transition-state theory on optB88-vdW//r2SCAN+rVV10 gives the reaction [C4H9S]* + MoOCl4 → Cl* + [C4H9S]MoOCl3* at a full inhibitor layer of butanethiol (bound by BuSH → C4H9S* + ½ H2; 6.1 per nm²) on clean tungsten (110) surface (1.48 nm² surface unit cell, gas-phase pressure of 10 Pa) (remark: not checked against measurements; each molecule is taken to wait as the bound ion; from a constrained structure, not a true saddle; the adsorbed precursor is ionized, so this holds only at about one per cell; the top may be a constrained point on the way into the layer; with estimated vibrations) a log10 of the rate constant of the reaction from the adsorbed state in s⁻¹ (400 °C) of -11.4.

transition-state theory on rev-vdW-DF2//r2SCAN+rVV10 gives the reaction MoO2Cl2 → MoO2Cl* + Cl* at a full inhibitor layer of benzenethiol (bound by PhSH → C6H5S* + ½ H2; 2.0 per nm²) on clean molybdenum (110) surface (1.54 nm² surface unit cell, gas-phase pressure of 10 Pa) (remark: not checked against measurements; the inhibitors move aside, over an unknown barrier; with estimated vibrations) a log10 of the net rate per site in s⁻¹, ignoring competing reactions (250 °C) of 4.2, a log10 of the net rate per site in s⁻¹, ignoring competing reactions (400 °C) of 4.2 and a log10 of the net rate per site in s⁻¹, ignoring competing reactions (550 °C) of 2.5.